DFT results

At the r2SCAN level, monoclinic Ca2GeSiN4 in Pc, monoclinic (temperature: 900) shows a lattice thermal conductivity along the most conductive direction at 900 K (BTE, r2SCAN) of 5.33 W/(m K), a κ_L (avg., isotopically pure, 900 K, r2SCAN-BTE) of 4.28 W/(m K), a 4ph scattering rate Γ_4ph normalised by the total rate for heat-carrying modes at 900 K (BTE with r2SCAN force constants) of 13.2 %, a r2SCAN BTE mean free path Λ_50 at 50% thermal conductivity accumulation at 900 K of 25.4 nm, a κ_ph,a (900 K, r2SCAN BTE) of 3.54 W/(m K) and a b-axis κ_l at T = 900 K obtained by solving the BTE with the r²SCAN functional of 3.93 W/(m K).